{"compound": "ordered MgTe₀.₂₅Se₀.₇₅", "space_group": "P4̄3m", "system": "point defect Sb_Se, 1-in-12 replacement", "method": "LDA", "remark": "doubtful: it includes the strain energy of another functional's geometry", "substitutional energy [eV]": 3.2}
{"compound": "As₃P", "space_group": "R3̄m", "method": "PBE+D3(BJ)", "second-order elastic constant C44 [GPa]": 59.32, "enthalpy of mixing ΔH_mix with respect to pure R3̄m arsenic and R3̄m phosphorus [meV/atom]": 35.72}